First-principles data

InPt$_5$Si (space group P4/mmm) was studied in DFT-LDA, where its density of states within about 0.2 eV of the Fermi energy equals 0.443 states/eV per atom.